Calculated properties

r²SCAN predicts that Fe5Ni6Si (Pmmm) has a bulk modulus K of 200 GPa. r²SCAN+rVV10 gives NaInSn2 (P212121) a total magnetic moment per atom of 0.0 Bohr magnetons per atom.